## perovskite KMgF3 (space group Pm-3m)
r²SCAN results
shear modulus G: 51 GPa
Young modulus: 127 GPa
experiment: shear modulus = 48.75 GPa (cubic perovskite, 293 K, Hill average of single-crystal elastic constants, ultrasonic pulse)

## ReMn2 (space group Fd-3m)
PBE results
shear modulus G: 164 GPa
Young modulus: 422 GPa